Mg2SiTe2Se2 in Fmm2 by AM05 (remark: doubtful: it includes the strain energy of another functional's geometry) => alloy formation enthalpy from the I-42m parent compounds Mg2SiSe4 and Mg2SiTe4 7.581 meV atom⁻¹
Mg2SiTeSe3 in Cm by HSE06 (remark: doubtful: it includes the strain energy of another functional's geometry) => alloy formation enthalpy from the I-42m parent compounds Mg2SiSe4 and Mg2SiTe4 8.105 meV atom⁻¹